crystal	space group	system	method	one-third of the trace of the high-frequency dielectric tensor	directionally averaged long-wavelength refractive index
Ca3PBrI2	Pm, #6	on the lattice of Cd3PBrI2	r²SCAN	3.861	1.965